Compound & Symmetry & Functional & Remark & Mixing enthalpy with respect to Cmcm SrNiSi$_{2}$ and Cmcm SrNiSn$_{2}$ [meV/atom] \\
\hline
SrNiSnSi & Pm & AM05 & doubtful: it includes the strain energy of another functional's geometry & 57.18 \\